Calculated properties

MACE-MPA-0 (machine-learned potential) predicts that YbSi (space group Cmcm) (+1.6% uniaxial strain along [100]) has a lowest optical phonon at the zone centre (negative if imaginary) of 62.85 cm⁻¹. PBEsol predicts that MgZrTa2O8 (space group P2) has a bulk modulus of 166 GPa.